Relaxed structures from a DFT study of the In vacancy at the In core of the 30° Shockley partial in InP (F-43m)

They can include metastable forms and reference structures, such as a clean host or a free molecule. Learned potentials proposed many of the starting structures, and made any amorphous part.

The defect in the dipole's cell (In287P288, charge +2, net moment 1 μB), relaxed in r2SCAN:
575
Lattice="22.3452 -20.4671 0.9988 21.172 20.4671 -0.9253 0 0 16.707" pbc="T T T"
P 13.003 9.79 -0.393
In 29.911 10.627 -0.34
In 15.425 10.652 -0.284
P 15.445 13.226 -0.29
P 17.893 6.391 -0.213
P 25.142 6.371 -0.168
In 20.311 7.229 -0.173
In 27.539 7.232 -0.227
P 20.281 9.785 -0.205
P 27.511 9.781 -0.247
In 22.694 10.629 -0.197
P 22.696 13.185 -0.175
In 25.102 14.034 -0.205
In 17.876 14.056 -0.198
P 22.809 2.965 -0.072
In 17.97 3.838 -0.133
In 25.207 3.817 -0.091
P 17.94 16.62 -0.132
P 25.127 16.588 -0.132
In 20.371 17.476 -0.093
P 13.526 -0.482 0.145
P 27.759 -0.459 0.111
P 20.555 -0.43 0.069
In 15.865 0.441 0.05
In 22.963 0.413 0.071
P 18.3 -3.831 0.214
P 25.576 -3.848 0.233
In 20.708 -2.983 0.189
In 13.551 -3.037 0.293
In 27.993 -3.007 0.275
P 30.524 -7.235 0.414
P 32.958 -3.751 0.405
In 11.177 -6.57 0.476
In 32.937 -6.338 0.505
P 11.228 -4.056 0.489
P 8.741 -7.298 0.615
In 6.346 -3.014 0.728
In 35.405 -2.999 0.772
P 6.387 -0.45 0.863
P 35.683 -0.43 1.038
P 42.873 -0.427 1.045
In 4.053 0.464 0.972
In 40.459 0.43 1.058
P 4.407 2.997 1.228
In 6.86 3.827 1.299
In 33.476 0.628 1.448
In 35.965 3.912 1.415
P 6.92 6.383 1.421
P 35.972 6.447 1.521
P 9.973 -0.642 1.629
In 9.358 7.196 1.625
P 11.894 2.918 1.723
P 33.553 3.115 1.686
In 31.145 7.264 1.716
P 31.139 9.809 1.732
In 11.79 10.659 1.678
P 14.243 6.383 1.776
P 16.645 9.799 1.815
In 26.307 10.628 1.85
In 14.304 3.824 1.858
In 28.789 3.847 1.919
P 21.524 6.377 1.925
P 28.756 6.396 1.86
In 16.665 7.236 1.86
In 23.932 7.224 1.919
P 23.901 9.779 1.891
In 19.067 10.638 1.877
P 19.082 13.199 1.892
P 26.303 13.182 1.871
In 21.5 14.047 1.917
P 19.187 2.977 1.979
P 26.414 2.966 2.013
In 21.597 3.822 2.006
P 21.556 16.607 1.99
In 23.971 17.468 1.978
In 12.244 0.406 2.147
P 19.516 -17.486 2.243
In 21.933 -16.621 2.214
P 16.959 -0.426 2.201
P 24.183 -0.445 2.176
P 31.355 -0.446 2.181
In 19.361 0.428 2.163
In 26.573 0.419 2.181
P 22.001 -14.064 2.315
In 24.421 -13.213 2.331
In 21.997 -6.392 2.348
P 21.933 -3.837 2.283
In 17.107 -2.979 2.307
In 24.345 -2.998 2.303
In 17.212 -13.183 2.365
P 24.443 -10.654 2.372
P 17.203 -10.635 2.411
In 19.614 -9.789 2.367
In 26.866 -9.812 2.426
P 19.585 -7.235 2.358
P 26.858 -7.25 2.403
In 14.755 -6.404 2.442
P 14.712 -3.849 2.408
P 29.246 -3.839 2.398
In 29.28 -6.406 2.484
In 9.962 -3.108 2.471
In 31.675 -2.995 2.457
P 31.723 -10.693 2.575
In 12.375 -9.819 2.554
P 12.358 -7.273 2.6
P 34.154 -7.228 2.618
In 7.534 -6.446 2.712
In 36.587 -6.409 2.805
P 7.559 -3.895 2.767
In 7.818 0.423 2.795
P 36.639 -3.836 2.868
In 39.085 -3.007 2.966
P 2.942 -0.438 3.07
In 0.548 0.434 3.099
P 39.27 -0.442 3.158
In 36.912 0.484 3.159
P 8.135 2.922 3.372
P 37.094 3.017 3.504
In 34.782 7.27 3.634
In 10.593 3.718 3.75
P 10.582 6.303 3.737
In 32.329 3.925 3.797
P 32.368 6.453 3.796
In 12.998 7.207 3.847
P 13.001 9.782 3.786
In 29.928 10.644 3.833
P 27.524 9.792 3.93
In 15.426 10.633 3.899
P 15.45 13.201 3.904
P 15.529 2.971 3.985
P 29.993 2.996 4.027
In 17.954 3.822 4.049
P 17.884 6.381 3.964
P 25.15 6.38 4.011
In 20.303 7.227 4.004
In 27.548 7.241 3.952
P 20.28 9.786 3.969
In 22.694 10.636 3.979
P 22.707 13.196 3.999
In 17.877 14.041 3.983
In 25.118 14.052 3.97
P 25.183 16.613 4.041
P 22.819 2.969 4.107
In 25.213 3.827 4.094
P 17.936 16.604 4.055
In 20.362 17.462 4.088
P 20.596 -0.436 4.245
P 23.122 -17.479 4.299
In 18.342 -16.606 4.341
In 25.548 -16.618 4.32
P 27.796 -0.456 4.289
In 15.67 0.426 4.251
In 22.989 0.419 4.255
In 30.153 0.463 4.254
P 18.39 -14.051 4.444
P 25.623 -14.062 4.424
In 20.805 -13.199 4.409
P 23.211 -7.24 4.445
P 18.323 -3.839 4.389
P 25.575 -3.845 4.411
In 20.725 -2.988 4.367
P 13.228 -0.437 4.372
In 28.05 -13.22 4.501
P 28.084 -10.657 4.526
P 20.814 -10.643 4.454
In 16.004 -9.797 4.512
In 23.231 -9.798 4.456
P 15.977 -7.248 4.513
In 18.381 -6.392 4.45
In 25.63 -6.405 4.48
In 13.478 -2.987 4.475
In 27.995 -3.013 4.463
P 13.602 -10.661 4.606
In 30.512 -9.818 4.645
P 30.521 -7.242 4.593
P 32.964 -3.773 4.602
In 11.115 -6.362 4.663
In 32.943 -6.368 4.69
P 11.06 -3.773 4.682
P 8.737 -7.271 4.791
In 6.431 -3.007 4.896
In 35.417 -3.017 4.961
P 6.721 -0.445 4.985
In 4.272 0.423 5.11
P 42.853 -0.443 5.237
P 35.702 -0.44 5.258
In 40.473 0.44 5.27
P 4.44 2.976 5.392
In 6.881 3.809 5.455
In 35.987 3.934 5.631
P 6.929 6.371 5.585
P 35.98 6.464 5.717
In 33.553 0.659 5.839
In 9.361 7.195 5.795
P 11.843 2.884 5.931
P 33.569 3.145 5.894
In 31.151 7.269 5.904
P 31.14 9.811 5.909
In 11.791 10.655 5.858
In 14.274 3.794 6.047
P 14.228 6.36 5.96
P 28.762 6.395 6.039
In 16.653 7.221 6.039
P 16.641 9.785 6
In 26.305 10.624 6.024
In 28.797 3.849 6.121
P 21.524 6.378 6.099
In 23.932 7.224 6.095
P 23.899 9.778 6.066
In 19.064 10.629 6.054
P 19.085 13.191 6.071
P 26.296 13.175 6.051
In 21.502 14.044 6.092
In 23.977 17.475 6.138
P 19.192 2.978 6.152
P 26.424 2.963 6.192
In 21.601 3.824 6.181
P 21.563 16.605 6.162
P 16.98 -0.434 6.3
In 19.376 0.428 6.305
P 19.51 -17.477 6.421
In 21.929 -16.612 6.392
P 24.199 -0.442 6.363
P 31.396 -0.437 6.395
In 26.594 0.414 6.372
P 21.999 -14.057 6.492
In 24.416 -13.202 6.51
P 24.443 -10.644 6.548
In 19.618 -9.784 6.549
P 19.586 -7.231 6.544
In 21.999 -6.39 6.531
P 14.714 -3.857 6.535
P 21.936 -3.834 6.469
In 17.107 -2.986 6.464
In 24.349 -2.996 6.487
In 17.222 -13.174 6.55
P 17.206 -10.627 6.598
In 26.866 -9.807 6.606
P 26.86 -7.245 6.581
In 14.761 -6.409 6.599
P 29.249 -3.837 6.581
In 12.107 0.399 6.567
In 12.378 -9.824 6.689
P 12.363 -7.28 6.689
In 29.284 -6.408 6.665
In 31.678 -3.008 6.655
P 31.724 -10.695 6.751
P 34.156 -7.232 6.806
In 7.528 -6.462 6.9
In 9.927 -3.107 6.91
In 36.59 -6.414 6.991
P 7.528 -3.914 6.987
P 36.642 -3.842 7.058
In 39.089 -3.012 7.153
P 2.983 -0.429 7.165
In 0.587 0.437 7.232
In 7.676 0.44 7.219
P 39.288 -0.448 7.355
In 36.935 0.481 7.405
P 8.089 2.959 7.573
P 9.93 -0.633 7.735
P 37.109 3.016 7.702
In 34.779 7.301 7.827
In 10.56 3.739 7.946
P 10.573 6.318 7.917
In 32.348 3.928 8.029
P 32.373 6.459 7.985
In 12.994 7.213 8.026
P 13.001 9.789 7.968
In 29.914 10.622 8.012
P 17.892 6.392 8.14
In 27.542 7.228 8.133
P 20.279 9.786 8.148
P 27.513 9.778 8.107
In 15.426 10.64 8.081
P 15.45 13.21 8.094
In 25.101 14.035 8.147
P 15.557 2.975 8.158
P 30.009 2.995 8.217
In 17.968 3.839 8.221
P 25.144 6.371 8.187
In 20.309 7.231 8.18
In 22.692 10.63 8.155
P 22.694 13.187 8.178
In 17.881 14.041 8.162
P 17.952 16.603 8.235
P 25.125 16.59 8.221
P 22.816 2.965 8.284
In 25.213 3.817 8.275
In 20.38 17.47 8.266
P 20.569 -0.426 8.428
In 15.862 0.442 8.404
In 22.982 0.415 8.441
P 23.134 -17.476 8.466
In 18.353 -16.603 8.532
In 25.562 -16.618 8.479
In 20.713 -2.979 8.545
P 13.524 -0.483 8.499
P 27.827 -0.45 8.475
In 30.189 0.466 8.498
P 25.629 -14.061 8.59
P 18.398 -14.05 8.627
In 20.811 -13.197 8.592
P 20.821 -10.642 8.632
In 23.236 -9.795 8.637
P 23.218 -7.238 8.623
In 18.371 -6.382 8.63
P 18.305 -3.826 8.568
P 25.584 -3.84 8.589
In 13.55 -3.037 8.647
In 28.059 -13.229 8.669
P 28.088 -10.662 8.701
In 15.994 -9.783 8.693
P 15.961 -7.231 8.695
In 25.636 -6.399 8.66
In 28.004 -3.008 8.654
P 13.58 -10.62 8.788
In 30.514 -9.818 8.823
P 30.522 -7.24 8.774
In 11.177 -6.571 8.83
P 11.227 -4.057 8.842
P 32.967 -3.766 8.793
In 32.942 -6.358 8.875
P 8.742 -7.303 8.967
In 6.345 -3.013 9.08
In 35.426 -3.003 9.154
P 6.385 -0.45 9.214
In 4.051 0.465 9.323
P 42.925 -0.435 9.404
In 40.532 0.436 9.449
P 35.727 -0.446 9.471
P 4.406 2.999 9.58
In 6.86 3.828 9.652
In 35.997 3.916 9.842
P 6.92 6.385 9.776
P 35.986 6.453 9.89
P 9.971 -0.642 9.98
In 9.358 7.199 9.981
In 11.789 10.67 10.04
P 11.892 2.918 10.077
P 33.584 3.131 10.109
P 14.243 6.382 10.132
In 31.147 7.271 10.089
P 31.139 9.814 10.092
In 14.302 3.824 10.212
P 28.762 6.391 10.216
In 16.665 7.233 10.217
P 16.647 9.794 10.178
P 23.901 9.78 10.242
In 19.069 10.635 10.234
In 26.306 10.63 10.201
P 26.302 13.183 10.223
In 33.626 0.635 10.266
P 19.186 2.977 10.331
In 28.806 3.841 10.317
P 21.523 6.378 10.277
In 23.931 7.225 10.272
P 19.086 13.195 10.254
In 21.502 14.045 10.274
In 23.973 17.468 10.334
P 26.429 2.961 10.368
In 21.597 3.824 10.358
P 21.559 16.604 10.35
P 24.232 -0.434 10.535
In 12.241 0.406 10.5
In 19.36 0.429 10.515
P 19.531 -17.477 10.602
In 21.945 -16.615 10.568
P 21.942 -3.83 10.638
P 16.958 -0.425 10.553
P 31.407 -0.423 10.628
In 26.642 0.415 10.574
P 22.008 -14.058 10.671
In 17.222 -13.175 10.73
In 24.427 -13.208 10.686
P 24.448 -10.648 10.727
In 19.62 -9.782 10.723
P 19.591 -7.229 10.713
In 22.004 -6.385 10.705
In 17.107 -2.978 10.661
In 24.356 -2.989 10.664
P 17.209 -10.627 10.767
In 26.869 -9.805 10.781
P 26.863 -7.242 10.759
In 14.755 -6.402 10.796
In 29.284 -6.395 10.845
P 14.713 -3.847 10.762
P 29.254 -3.828 10.767
In 9.961 -3.107 10.824
P 31.724 -10.69 10.933
In 12.376 -9.816 10.911
In 31.685 -2.989 10.856
P 12.359 -7.271 10.955
P 34.151 -7.216 10.994
In 7.533 -6.445 11.062
P 7.558 -3.894 11.119
In 7.815 0.424 11.148
In 36.582 -6.385 11.177
P 36.63 -3.817 11.262
In 39.086 -3.014 11.326
P 2.957 -0.439 11.429
P 39.344 -0.46 11.516
In 0.568 0.436 11.469
In 36.974 0.395 11.671
P 8.133 2.923 11.725
P 37.144 2.979 11.882
In 34.777 7.269 11.998
In 10.592 3.719 12.104
P 10.583 6.304 12.091
P 13.003 9.785 12.142
In 32.352 3.915 12.236
P 32.367 6.455 12.166
In 12.999 7.209 12.202
In 29.923 10.653 12.186
P 15.528 2.97 12.338
P 17.885 6.379 12.319
In 27.545 7.243 12.304
P 20.282 9.785 12.325
P 27.522 9.794 12.281
In 15.425 10.64 12.257
In 22.696 10.635 12.333
P 15.45 13.208 12.263
In 17.877 14.044 12.343
In 25.12 14.052 12.324
P 30.013 2.973 12.394
In 17.953 3.821 12.402
In 25.216 3.825 12.445
P 25.148 6.379 12.36
In 20.304 7.226 12.358
P 22.709 13.195 12.354
P 17.935 16.603 12.419
P 25.184 16.613 12.397
In 20.359 17.46 12.446
P 22.819 2.969 12.455
P 20.598 -0.435 12.592
In 15.667 0.425 12.603
In 22.992 0.419 12.597
P 23.129 -17.476 12.656
In 18.357 -16.603 12.709
In 25.553 -16.615 12.675
P 18.324 -3.838 12.742
In 20.726 -2.987 12.719
P 13.226 -0.437 12.725
P 27.905 -0.418 12.674
P 25.628 -14.058 12.779
P 18.404 -14.048 12.803
In 20.815 -13.193 12.767
P 20.821 -10.637 12.809
In 23.238 -9.789 12.812
P 23.22 -7.231 12.8
In 18.381 -6.392 12.804
In 25.641 -6.39 12.838
P 25.592 -3.83 12.766
In 13.478 -2.987 12.828
In 28.011 -2.975 12.839
In 30.335 0.452 12.833
In 28.054 -13.213 12.856
P 28.09 -10.649 12.88
In 16.005 -9.797 12.867
P 15.977 -7.248 12.867
P 30.53 -7.225 12.949
P 13.603 -10.661 12.963
In 30.516 -9.801 13.001
In 11.114 -6.359 13.016
P 11.059 -3.77 13.035
P 32.972 -3.72 12.986
P 8.735 -7.264 13.144
In 32.939 -6.304 13.056
In 6.431 -3.006 13.25
In 35.4 -2.775 13.295
P 6.724 -0.445 13.342
P 35.326 -0.206 13.477
In 4.276 0.423 13.471
P 42.868 -0.447 13.601
In 40.486 0.425 13.649
P 4.442 2.978 13.748
In 6.883 3.811 13.81
P 6.932 6.375 13.939
In 35.958 3.877 13.982
P 35.966 6.429 14.069
In 9.363 7.201 14.148
P 33.577 3.02 14.246
In 11.793 10.671 14.209
P 11.844 2.884 14.284
P 14.23 6.359 14.312
In 31.138 7.285 14.254
P 31.134 9.824 14.262
In 14.275 3.794 14.4
P 28.754 6.399 14.388
In 16.655 7.221 14.393
In 23.933 7.223 14.446
P 16.644 9.785 14.352
P 23.899 9.777 14.419
In 19.067 10.631 14.41
In 26.304 10.625 14.376
P 19.087 13.192 14.428
P 26.296 13.176 14.405
In 21.504 14.044 14.447
P 19.191 2.976 14.504
P 26.42 2.963 14.539
In 21.6 3.823 14.53
In 28.801 3.848 14.468
P 21.525 6.377 14.452
P 21.564 16.604 14.519
In 23.977 17.475 14.494
P 16.977 -0.435 14.651
P 24.186 -0.444 14.705
In 19.373 0.427 14.651
In 26.583 0.408 14.695
P 19.528 -17.485 14.782
In 21.937 -16.611 14.752
P 22.007 -14.054 14.848
P 21.933 -3.838 14.821
In 17.105 -2.986 14.817
In 24.346 -2.997 14.836
In 17.209 -13.194 14.904
In 24.423 -13.195 14.864
P 24.452 -10.636 14.902
In 19.613 -9.792 14.902
P 19.583 -7.237 14.897
P 26.879 -7.225 14.935
In 21.997 -6.393 14.883
P 14.713 -3.857 14.887
P 29.298 -3.786 14.935
P 31.771 -0.198 14.869
In 12.107 0.4 14.921
P 17.199 -10.641 14.951
In 12.375 -9.821 15.041
In 26.875 -9.79 14.959
P 12.361 -7.277 15.042
In 14.76 -6.409 14.953
In 29.303 -6.359 15.015
In 31.695 -2.766 14.997
P 31.728 -10.689 15.103
P 34.155 -7.217 15.152
In 7.527 -6.458 15.255
In 36.575 -6.356 15.32
P 7.528 -3.912 15.341
In 9.927 -3.105 15.265
P 36.616 -3.78 15.363
In 39.066 -2.978 15.496
P 2.982 -0.429 15.525
In 36.748 0.446 15.533
In 0.584 0.434 15.599
In 7.678 0.44 15.575
P 39.18 -0.415 15.676
P 8.091 2.96 15.927
P 37.109 2.966 16.04
P 9.932 -0.633 16.091
In 34.761 7.291 16.163
In 10.561 3.74 16.299
In 32.327 3.89 16.292
P 10.575 6.319 16.268
P 32.359 6.441 16.316
In 12.996 7.214 16.377
P 15.558 2.975 16.511
P 29.983 2.971 16.561
In 30.13 0.393 16.679
P 23.138 -17.479 16.826
In 25.563 -16.618 16.836
In 18.333 -16.621 16.875
P 25.631 -14.061 16.945
In 20.804 -13.204 16.942
P 18.392 -14.064 16.977
In 28.06 -13.227 17.022
P 20.817 -10.648 16.985
In 15.988 -9.79 17.043
In 23.233 -9.8 16.989
P 15.957 -7.237 17.047
P 23.214 -7.244 16.975
In 18.367 -6.386 16.982
In 25.632 -6.405 17.009
P 28.089 -10.66 17.053
P 13.574 -10.627 17.137
In 30.514 -9.812 17.172
